compound & symmetry & case & functional & result \\
\hline
rhombohedral ThMo₆Se₃S₅ & R3 & neutral Se vacancy defect (Vac(Se)) & r²SCAN+rVV10 & total magnetic moment difference (cell with one vacancy minus perfect cell) 0.00 μ_B \\
cubic CsBeVO₄(110) surface & F-43m & - & r2SCAN & valence band maximum below the vacuum level 6.71 eV \\
tetragonal CrPt₂ & I4/mmm & - & r2SCAN & volume 14.5 A^3/atom \\
orthorhombic Mg₃Mn₂Te₅ & Imm2 & - & r2SCAN & volume 32.9 A^3/atom \\